- hydroxylated monoclinic HfO2(-111), with 2.3 terminal OH and 2.3 bridging OH per nm², surface Hf atom (bonded to 7 O; 1.6 Å below the adsorbate-free surface's top heavy atom) beside intact adsorbed acetone, coverage 0.76 per nm²: PBEsol ΔSCF on r2SCAN+rVV10 geometries (remark: its lab check passed, but had no case like this; a bond of the surface opens; less sure for a transition metal in a compound) Hf 4f7/2 CLS relative to the substrate component 0.27 eV